DFT results

Calculations on yttrium fluoride (YF3) (space group P63/mmc) with DFT-r2SCAN yield a calculated density of 5.25 g/cm³, an energy relative to competing phases of 67 meV per atom and an E_coh of 6.11 eV atom⁻¹. Experiment gives YF3 (Pnma) a density of 5.069 g/cm³ and a cohesive energy of 6.14 eV per atom (heats of formation). With DFT-r2SCAN, we obtain for YZr2W3Re3 (space group P-3m1) a calculated density of 13.89 g/cm³, an energy relative to competing phases of 23 meV per atom, an E_coh of 7.10 eV atom⁻¹ and a DOS at the Fermi level of 0.46 per eV per atom.